DFT results

| Crystal | Symmetry | Case | measured | Method | Remark | Result |
|---|---|---|---|---|---|---|
| Sc2SbBi | P63/mmc | +1.5% biaxial strain in the (0001) plane | - | r²SCAN | - | εzz (z normal to the (0001) plane) -1.248 % |
| BLiSe2 | I-42d | pressurized to 1.5 GPa | - | r²SCAN | - | a-axis lattice constant 5.644 Å; cell parameter along the c axis 8.713 Å; crystal density 4.205 g/cc; mean distance to the closest neighbouring atom 2.179 Å; shortest Li–neighbor distance in the first coordination shell 2.516 Å; first-shell Li bond distance (max.) 2.516 Å |
| MoPt3 | R-3m | - | - | MACE-MPA-0 (machine-learned potential) | - | formation energy from the elements -0.19 eV atom⁻¹ |
| vacancy-ordered double perovskite Cs2HfBr6 | Fm-3m | - | formation enthalpy -1793 kJ/mol, or -2.065 eV/atom (298 K) | LDA | - | formation energy from the elements -2.19 eV atom⁻¹ |
| Au2Cu2SbSn | I4mm | (001) biaxial strain, ε = +1% | - | GGA-PBEsol | - | average volume per atom 18.2 Å³ per atom |
| L12 Au3Li | - | - | - | LDA | - | N(E) within ~0.2 eV of EF 0.326 states/eV per atom; average band velocity magnitude at EF 7.365 10⁵ m/s |
| IrMo2Ti | F-43m | - | - | MACE-MPA-0 (machine-learned potential) | - | incompressibility 256 GPa |
| TiSb2 | P4/nmm | - | - | TPSS | - | N(E) within ~0.2 eV of EF 0.530 states/eV per atom |
| L10 AuCu | P4/mmm | +2% [110] uniaxial strain | - | r²SCAN | - | average transverse strain -0.971 % |
| ordered CdSe0.5S0.5 | P-4m2 | (1+1) SL | - | r²SCAN | - | average volume per atom 27.1 Å³ per atom |
| O8Pb3Ta2 | R-3m | - | - | r²SCAN | - | directional harmonic mean hole mass ⟨1/mh*⟩⁻¹ 0.976 m_0 |
| Sc3Co | P63/mmc | - | - | PET-OMat-S (machine-learned potential) | - | min. optical phonon freq. at Γ (imag. as negative) -131.8 cm-1 |
| ε1-Cu3Ge | Pmmn | +2% biaxial strain in the (010) plane | - | LDA | - | N(E) within ~0.2 eV of EF 0.283 states/eV per atom |
| NbV2Au3 | P4/mmm | - | - | SCAN | - | N(E) within ~0.2 eV of EF 0.919 states/eV per atom |
| CuRhTe4 | P2/m | - | - | HSE | - | N(E) within ~0.2 eV of EF 0.224 states/eV per atom |
| ordered In0.25Ga0.25Al0.5P0.5Sb0.5 | Pm | - | - | HISS+SOC | - | theoretical electronic band gap 1.07 eV |
| Cl2FrK | R-3m | - | - | HSE | - | theoretical electronic band gap 5.80 eV |
| O6SSrZr | P312 | - | - | MACE-MPA-0 (machine-learned potential) | - | modulus of rigidity (Hill average) 43.42 GPa; Hill-averaged Young's modulus 113.2 GPa; single-crystal elastic constant C11 199.8 GPa; single-crystal elastic constant C12 100.8 GPa; single-crystal elastic constant C13 42.28 GPa; single-crystal elastic constant C33 134.3 GPa |
| CsLi2TaS4 | I-42m | - | - | Hartree-Fock | - | single-crystal elastic constant C11 26.98 GPa; single-crystal elastic constant C12 32.21 GPa; single-crystal elastic constant C13 12.11 GPa; single-crystal elastic constant C33 30.01 GPa; single-crystal elastic constant C44 5.60 GPa; maximum phonon frequency at Γ (simulation cell) 458.5 cm-1 |
| ScCuOTe | P4/nmm | - | - | PET-OMAD-S (machine-learned potential) | - | single-crystal elastic constant C44 6.32 GPa; Poisson's ratio (Voigt–Reuss–Hill average) 0.399; polycrystalline longitudinal sound velocity 4.219 km/s; speed of sound (shear waves, polycrystal) 1.729 km/s; Debye temperature (elastic) 228.7 K |
| manganese | R-3m | (0001) biaxial strain, ε = -2% | - | MEAM (force field) | - | elastic strain energy 7.639 meV atom⁻¹; ⟨σ∥⟩ (tension positive) -5.087 GPa |
| ordered In0.4Al0.6N | R3m | pressurized to 5 GPa | - | GGA-PBEsol | - | min. optical phonon freq. at Γ (imag. as negative) 58.85 cm-1 |
| Br4HgPb2 | C2/m | - | - | r²SCAN | - | min. optical phonon freq. at Γ (imag. as negative) 16.78 cm-1 |
| CrNbO6Sr2 | C2/m | +3% [010] uniaxial strain | - | PET-OMat-S+D3(BJ) (machine-learned potential) | not the ground state | elastic strain energy 7.907 meV atom⁻¹; applied uniaxial stress (σ > 0 for tension) 6.733 GPa |
| AgKNbO4Rb | I-4 | - | - | r²SCAN | doubtful | directional harmonic mean hole mass ⟨1/mh*⟩⁻¹ 2.514 m_0 |
| BaIr2O6 | P-31m | - | - | r²SCAN | - | a-axis lattice constant 5.343 Å; cell parameter along the c axis 5.525 Å; crystal density 7.509 g/cc; mean distance to the closest neighbouring atom 2.046 Å |
| ordered AgInTe0.5S1.5 | C2 | - | - | GGA-PBEsol | - | theoretical direct gap Eg,dir 0.200 eV |
| BaCu2Mg2 | I4/mmm | - | - | r²SCAN | - | formation energy from the elements -0.01 eV atom⁻¹ |
| BeKP | P-6m2 | - | - | PET-MAD-S 1.6+D3(BJ) (machine-learned potential) | - | formation energy from the elements -0.57 eV atom⁻¹ |
| LT-zirconium molybdate | - | - | - | GGA-PBEsol | without LO-TO splitting | highest optical phonon frequency at Γ 998 cm-1 |
| vanadium aluminum carbide MAX phase | - | (10-10) biaxial strain, ε = -1% | - | optPBE-vdW | - | average volume per atom 11.9 Å³ per atom |
| HgMg2S2Te | P3m1 | - | - | HSE | - | formation energy from the elements -0.99 eV atom⁻¹ |